[Co(C6H12NO4)(H2O)2]⁺ cation in water, distorted octahedral, quartet, ligand bound by 2 alcohol OH, 1 amine N and 1 carboxyl O, protonated at coordinated alcohol O ×2; ligand, in any protonation state: bicinate; ωB97M-V/SMD//B3LYP-D4 with no outer waters; IAO charge on Co 1.40 e; intrinsic atomic orbital charge on the bicinate ligand -0.56 e; mean q_IAO per H₂O ligand 0.08 e; max q_IAO(H) 0.436 e; Co spin population 2.77